{"compound": "aluminum- and gadolinium-doped Pca2_1 HfO₂ with the two dopants on 3.12% and 3.12% of the cation sites respectively and 1.56% of the O sites vacant for charge compensation", "system": "stress-free, one quasi-random Hf30AlGdO63 cell, lowest unconstrained path found for polarization reversal in 32 formula units", "method": "GGA-PBEsol", "remark": "not checked against measurements", "switching barrier [meV per formula unit]": 41.6}
{"compound": "Ta,N-codoped polar orthorhombic HfO₂ (Pca2₁) with Ta on 12.5% of cation sites and N on 6.25% of anion sites", "system": "stress-free, one quasi-random Hf28Ta4O60N4 cell, uniform polarization reversal through the tetragonal structure", "method": "DFT-LDA", "remark": "not checked against measurements; the tetragonal structure is distorted", "switching barrier [meV per formula unit]": 93.5, "energy of the reversed state relative to the start, with the dopants left in place [meV per formula unit]": -0.4, "spontaneous polarization (half the charge switched along c) [μC/cm²]": 57.6}
{"compound": "polar orthorhombic (Pca21) HfO2 with Ca on 3.12% of the cation sites, compensating vacancies on 1.56% of the O sites and uncompensated vacancies on 1.56% of the O sites", "system": "stress-free, one quasi-random Hf31CaO62 cell, uniform polarization reversal through the tetragonal structure", "method": "DFT-LDA", "remark": "not checked against measurements", "switching barrier [meV per formula unit]": 67.1, "energy of the reversed state relative to the start, with the dopants left in place [meV per formula unit]": 24.8, "spontaneous polarization (half the charge switched along c) [μC/cm²]": 52.3}
{"compound": "Pca2₁ Hf₀.₅Zr₀.₅O₂ with 6.25% Sb on cation sites, compensated by vacancies on 1.56% of O sites", "system": "stress-free, one quasi-random Hf15Zr15Sb2O63 cell, uniform polarization reversal through the tetragonal structure", "method": "GGA-PBEsol", "remark": "not checked against measurements; the tetragonal structure is distorted", "switching barrier [meV per formula unit]": 52.3, "energy of the reversed state relative to the start, with the dopants left in place [meV per formula unit]": 34.5, "spontaneous polarization (half the charge switched along c) [μC/cm²]": 46.8}
{"compound": "polar orthorhombic (Pca21) HfO2 with Gd on 6.25% of the cation sites, Si on 3.12% of the cation sites and compensating vacancies on 1.56% of the O sites", "system": "stress-free, one quasi-random Hf29Gd2SiO63 cell, uniform polarization reversal through the tetragonal structure", "method": "HSE06 on r²SCAN+rVV10 geometries", "remark": "not checked against measurements", "switching barrier [meV per formula unit]": 52.3}
{"compound": "Y-doped wurtzite GaN with Y on 16.7% of cation sites", "system": "(0001) film at +2% biaxial strain, one quasi-random Ga40Y8N48 cell, uniform polarization reversal through the layered hexagonal structure", "method": "DFT-LDA", "remark": "not checked against measurements", "switching barrier [meV per formula unit]": 351.6, "energy of the reversed state relative to the start, with the dopants left in place [meV per formula unit]": 1.0}
{"compound": "wurtzite Zn0.67Mg0.33O with Y on 4.17% of the cation sites and compensating vacancies on 2.08% of the cation sites", "system": "stress-free, one quasi-random Zn29Mg16Y2O48 cell, uniform polarization reversal through the layered hexagonal structure", "method": "r²SCAN", "remark": "not checked against measurements", "switching barrier [meV per formula unit]": 36.2, "energy of the reversed state relative to the start, with the dopants left in place [meV per formula unit]": 0.8}
{"compound": "Hf₀.₅Zr₀.₅O₂ (Pca2₁) doped with Ti at 6.25% of the cation sublattice", "system": "(111) film at -3% biaxial strain, one quasi-random Hf15Zr15Ti2O64 cell, uniform polarization reversal with oxygen crossing the cation planes, through Pbcm", "method": "GGA-PBEsol", "remark": "not checked against measurements", "switching barrier [meV per formula unit]": 107.3, "energy of the reversed state relative to the start, with the dopants left in place [meV per formula unit]": -3.5, "spontaneous polarization (half the charge switched along c) [μC/cm²]": 64.9}